Calculated properties

At the r²SCAN+rVV10 level, a single Cu adatom on monolayer WS2 under 1.5% of biaxial tension shows a shortest distance to an S atom at the transition state of the lowest-barrier hop of 2.25 Å, a height above the topmost atom of the clean surface at the saddle point of the lowest-barrier hop of 1.57 Å, a Bader charge at the transition state of the lowest-barrier hop of 0.31 e and a magnitude of the adatom's Hirshfeld magnetic moment (spin only) at the easiest hop's transition state of 0.42 Bohr magnetons.